Simulation summary

With r2SCAN, we obtain for tetragonal Sr3Nb2O7 (space group #139) a minimum Nb–O interatomic distance of 2.01 Å and a minimum Sr–O interatomic distance of 2.42 Å.